Compound  Symmetry  System  Functional  Remark  Result
tetragonal SrMgSe2  P4/mmm  -  PET-OMAD-S (machine-learned potential)  without LO-TO splitting  ω_max(Γ) 208 1/cm
rhombohedral ordered Sn0.25Si0.25Ge0.5  R3m  In_{Sn} defect, 1 in 7  RPBE  -  DOS within ~0.4 eV of E_F 0.118 states/eV per atom
cubic LiCdPtSn  F-43m  Sn_{Pt}^{0} defect, 32-atom cell, from the pure elements  PBEsol  -  defect formation energy 2.37 eV
monoclinic ordered PtGe0.5Si0.5  Pm  -  r2SCAN  doubtful: it includes the strain energy of another functional's geometry  formation energy from the elements -0.58 eV/atom
indium  -  (110) film, about 10 Å thick, with Au for the outermost In  PBE  -  DOS within ~0.2 eV of E_F 0.333 states/eV per atom
FeCo2Ni2  C2/m  (100) surface, 14.2 Å film  PBEsol  -  E_vac − E_F 4.72 eV
monoclinic InGaAl2Sb4  Cm  (0 1 0) facet, 8.8 Å film  r2SCAN  -  ionization potential 4.93 eV
VPtNi  Imm2  (010) surface, 5.5 Å film  SevenNet-0 (machine-learned potential)  -  E_surf 2.30 J/m²
VSiC2  P3m1  (11-20) surface, 7.8 Å film  r2SCAN  -  electron affinity (EA) 4.37 eV
tetragonal Hf5CN4  I4/m  C_{N}^{0} defect, 30-atom cell, from the pure elements  PBEsol  -  defect formation energy 1.64 eV
tetragonal Cs2RbI3  I4/mmm  (1 1 0) facet, 11.3 Å film  HSE06@PBE  -  electron affinity (EA) 1.31 eV
rhombohedral ordered Mg0.75Zn0.25O  R-3m  V_{Mg}^{0} defect (site 1 of 2), 32-atom cell  PBEsol  -  largest local spin magnetic moment μ_spin 0.239 μ_B